Computed values

| compound | symmetry | case | functional | remark | result |
|---|---|---|---|---|---|
| HI* to H* + I* step over Al-terminated D023 ZrAl₃(110) | - | - | optB88-vdW//rev-vdW-DF2 | the same calculation in rev-vdW-DF2 missed its lab check | barrier height from the adsorbed reactant to the transition state 0.00 eV; transition-state energy referenced to the vapor-phase reactant -0.40 eV |
| wurtzite AlN | P63mc | Ir on Al's site, net spin 2 μB at charge -2 and 1 μB at charge -3, in a metastable form at charge -3 | HSE06 | - | mass-weighted lattice relaxation ΔQ between the -2 and -3 charge states 3.49 amu^½ Å; peak atomic displacement for the -2/-3 charge-state pair 0.22 angstrom |